Computed values

- MnO₃Pb₂ in P-3m1: HSE06 (remark: doubtful: the result may owe much to the strain of another method's geometry) max. atomic spin moment ms 4.084 μB
- CaCo₃Ge₃O₁₂Si in R-3: r2SCAN max. atomic spin moment ms 2.607 μB